DFT results

At the HSE level, a zinc atom occupying a gallium lattice site (site 3 of 3) in Y2Au3Ga4Al in C222, #21 (sublattice concentration 1/12) shows a density of states within about 0.4 eV of the Fermi level of 0.325 states/eV per atom.
According to r2SCAN+D3(BJ), BaSrPdAg in C2, #5 has a density of states within about 0.4 eV of the Fermi level of 0.492 states/eV per atom.
At the vdW-DF3-opt2 level, Au2Zn3Sn2 in P63/mmc, #194 shows a density of states within about 0.4 eV of the Fermi level of 0.337 states/eV per atom.
According to rVV10, a neutral O interstitial in RuI3 in P63/mcm (24-atom cell) (remark: doubtful: the cells may differ in a second way, such as a distortion that only some of them made, so their differences needn't come from the stated change) has a density of states within about 0.4 eV of the Fermi level of 0.747 states/eV per atom.